DFT results

Ca2TeS (P4/mmm, No. 123) | DFT (LDA) (remark: doubtful: it includes the strain energy of another functional's geometry) | mixing energy relative to CaS and CaTe in the Fm-3m structure 119.0 meV/atom